Calculations on the band of the symmetric Mo-Cl stretch of Cl bonded to Mo (one mode per cell) at the reacting site after the step O-H* + O-MoOCl3* → (O)2MoOCl2* + HCl (earlier: MoOCl4 binds at O-H and loses Cl as HCl) on amorphous SiO2 with 4.1 OH per nm² (1.5 nm² cell) with PBEsol (remark: one small patch, and a learned potential made the glass; another conformer than in r2SCAN+rVV10; the product may have lower forms) yield a mean length of the stretching bonds of 2.293 Å.